monoclinic Ga2O3 in C2/m, monoclinic, prototype: β-Ga2O3, cell: b < c < a, beta = 104°, uniaxial strain ⊥ (010), lateral cell vectors fixed | HSE06 on r2SCAN geometries (remark: not checked against measurements; in r2SCAN an instability sets in before the peak) | ideal strength in uniaxial strain (estimated at r2SCAN's peak strain): 33.7 GPa